Within HSE06 hybrid DFT, In substituting for Ge in ScZn2Ge (space group P4/mmm) (1 in 8) is found to have a substitution energy of 0.42 eV.

A (11-20) slab of trigonal Hf2 N3 Sc1 (space group P-3m1) (slab thickness = 9.5 Å) was studied in mBEEF (remark: doubtful: it includes the strain energy of another functional's geometry), where its surface energy equals 2.79 J/m2.

monoclinic Al1 F5 Na2 (space group C2/m) was studied in SevenNet-0+D3(BJ) (machine-learned potential), where its volume equals 12.4 Å³/atom.

Within HSE06 hybrid DFT, tetragonal Ca1 Sr4 Te5 (space group I4/mmm) is found to have a formation energy of -1.93 eV/atom.

Ga4Al2N3As3 (space group R3) was studied in HSE06 hybrid DFT (remark: doubtful: it includes the strain energy of another functional's geometry), where its formation energy equals -0.32 eV/atom.

Ba2Au (space group I4/mcm) was studied in DFT (PBEsol), where its volume equals 38.4 Å³/atom.

Within DFT (PBEsol), a neutral Al vacancy (site 3 of 3) in GaAl4B3P8 (space group Cm) (32-atom cell) (remark: doubtful: the cell, or its vacuum, may be too small for this result) is found to have a net spin moment of the cell of 0.413 μB and a largest spin moment on one atom of 0.086 μB.

Within r2SCAN+rVV10, a S-on-Cl substitution (S_Cl) in tetragonal cesium sodium iron chloride (space group I4/mmm) (1/18 substitution) is found to have a substitution energy of 2.66 eV.

A (11-20) slab of rhombohedral Ag3 Al3 Co1 (space group R3m) (slab thickness = 5.7 Å) was studied in r2SCAN meta-GGA, where its calculated band gap equals 0.00 eV.

Within DFT (PBEsol), neutral interstitial H (H_i) in tetragonal Al3 Au4 (space group I4/mmm) (pure-element reservoirs, 35-atom supercell) is found to have a formation energy of 0.94 eV.

N substituting for O (site 1 of 2) in CdBi2PbO6 (space group R3) (1 in 24) was studied in HSE06 hybrid DFT, where its mean distance from the doped site to its 4 nearest neighbours equals 2.344 Å.

Within HSE06 hybrid DFT, monoclinic Al2 Cs2 P2 S1 (space group C2/m) is found to have a volume of 28.1 Å³/atom.